DFT results

B2Br3I3 (Pm), at 8 GPa by r²SCAN+D3(BJ) => mean atomic volume 25 Å³/atom
BaSBr (C2/m) by WC => mean atomic volume 32 Å³/atom
Al₃Ga₅Se₅S₃ (P3m1), uniaxial strain ∥ [1-100]: +1.5% by SevenNet-l3i5+D3(BJ) (machine-learned potential) => mean atomic volume 24 Å³/atom
Al₃B₃N₅As (Cm) by LDA => mean atomic volume 12 Å³/atom
C₁₀H₇P₃ (P-1) by r²SCAN+rVV10 => mean atomic volume 12 Å³/atom
Mn₃O (P6₃22) by GGA-PBEsol (remark: not the ground state) => mean atomic volume 10 Å³/atom
PtIrBaS₆ (P312) by GGA-PBEsol => mean atomic volume 25 Å³/atom
NbFeBiSrO₆ (R3), (0001) in-plane biaxial strain of -0.75% by mBEEF => mean atomic volume 13 Å³/atom